## Ti4AlSi3 [Pm], Ga substituting for Si (site 2 of 3), 16.7% Ga
GGA-PBE results
density of states within about 0.4 eV of the Fermi level: 0.571 states/eV per atom

## TaNbW12 [Cmmm]
GGA-PBE results
formation energy: 0.0 eV/atom

## MgCdSn2O6 [R3]
r²SCAN+rVV10 results
remark: doubtful: it includes the strain energy of another functional's geometry
energy of mixing from CdSnO3 and MgSnO3 in the R-3 structure: 7.654 meV/atom

## HfZr2TiO8 [C222]
MACE-MPA-0+D3(BJ) (machine-learned potential) results
volume: 14 Å³/atom

## rhombohedral antimony triiodide [R-3], sheet, number of layers: 2
LDA results
computed smallest direct gap: 2.087 eV
measured: bulk SbI3 (R-3): band gap = 2.3 eV

## W2MoS6 [Cm]
HSE06@PBE results
computed band gap: 1.4 eV

## Cd4SSe3 [Cm]
SevenNet-l3i5 (machine-learned potential) results
volume: 29 Å³/atom

## In2GaAs3 [P3m1]
GGA-PBEsol results
lattice constant a: 4.208 Å
lattice constant c: 10.33 Å
density: 5.496 g/cm³
mean distance to the nearest neighbour: 2.546 Å
shortest distance between two atoms: 2.462 Å

## Pb2STe(11-20) surface [R-3m], thickness t = 6.5 Å
LDA results
work function: 4.5 eV

## Na5Cl3Br2 [C2/m]
BLYP results
computed smallest direct gap: 4.824 eV

## merenskyite (palladium ditelluride), neutral tellurium-on-palladium antisite defect, supercell of 27 atoms
GGA-PBEsol results
mean outward shift of the defect site's first shell of neighbours: 0.230 Å
largest shift of a host atom: 0.230 Å

## Mg2Zn2S3Te [Amm2], gallium dopant on a zinc site, site fraction 1/8
GGA-PBE results
computed widest gap near the Fermi level: 0.545 eV
computed gap between filled and empty levels: 0.000 eV

## TiNbGe2Si2(100) surface [C2], thickness t = 8.5 Å
r²SCAN results
work function: 4.3 eV

## LiTi3S6 [P-3m1], selenium dopant on a sulfur site (site 2 of 3), site fraction 1/18
PBE+D3(BJ) results
substitution energy: 0.5 eV

## PdNiGeSi, (100) film, ~8 Å thick, indexed on the ordered crystal's axes
GGA-PBEsol results
work function: 4.7 eV

## L12 PtNi3 [Pm-3m], (111) surface, 10.6 Å film
GGA-PBE results
spin polarisation near the Fermi level: -72.16 %
largest spin moment on one atom: 0.801 μB